ωB97M-V//ωB97X-D3(BJ) predicts that the gas-phase dissociation SiMe → Si + CH3 (remark: not checked against measurements) has a bond dissociation energy at 0 K of 3.03 eV.
ωB97M-V//ωB97X-D3(BJ) predicts that the gas-phase dissociation GaMe2Cl → GaMeCl + CH3 (remark: not checked against measurements) has a bond dissociation energy at 0 K of 3.20 eV.
r2SCAN-D4//ωB97X-D3(BJ) predicts that the gas-phase dissociation Pt(C2H4)(CO)3 → Pt(C2H4)(CO)2 + CO (remark: not checked against measurements) has a bond dissociation energy at 0 K of 0.40 eV.
B2GP-PLYP-D3(BJ)//ωB97X-D3(BJ) gives the gas-phase dissociation InCl(NMe2)2 → InCl(NMe2) + NMe2 (remark: not checked against measurements) a bond dissociation energy at 0 K of 2.20 eV.
B2GP-PLYP-D3(BJ)//ωB97X-D3(BJ) predicts that the gas-phase dissociation MoOBr4 → MoOBr3 + Br (remark: not checked against measurements) has a bond dissociation energy at 0 K of 1.61 eV.
ωB97M-V//ωB97X-D3(BJ) gives the gas-phase dissociation AlH3(NEtMe2) → AlH3 + NEtMe2 (remark: not checked against measurements) a bond dissociation energy at 0 K of 1.34 eV.
PBE0-D3(BJ)//ωB97X-D3(BJ) predicts that the gas-phase dissociation WF6(SMe2) → WF5(SMe2) + F (remark: not checked against measurements) has a bond dissociation energy at 0 K of 3.83 eV.
PBE0-D3(BJ)//ωB97X-D3(BJ) gives the TaH2Cl + Cl channel of gas-phase TaH2Cl2 dissociation (remark: not checked against measurements) a bond dissociation energy at 0 K of 4.99 eV.